DFT results

* ordered Hf0.5Zr0.5O2 in Pc, -2.4% biaxial strain in the (001) plane: GW (G0W0 from PBEsol) calculated min. direct gap 5.822 eV
* Pt2CuAl in P4/mmm, +3.6% uniaxial strain along [001]: PBEsol lowest ω_opt(Γ) (< 0 if imaginary) 86.85 cm^-1